DFT results

* saddle point for H migration into the Mo(100) surface, H adlayer at 10.1 atoms nm⁻², 8 per cell, its weakest-bound atom between the most stable site no deeper than 2.15 Å and the most stable site 2.15–4.3 Å deep, other adatoms left on the surface: rev-vdW-DF2 height of H above the clean surface's top atoms -4.21 Å, distance from H to the nearest Mo 1.77 Å, distance from H to the nearest other H of the layer 5.32 Å, Bader charge of H -0.47 e
* atomic H adsorbate on the W(110) slab, H coverage 10.5 atoms/nm² (6 per cell), most weakly bound adatom at its most stable site, the rest staying adsorbed: rev-vdW-DF2 height of H above the clean surface's top atoms 1.12 Å, distance from H to the nearest W 1.92 Å, distance from H to the nearest other H of the layer 2.74 Å, Bader charge of H -0.43 e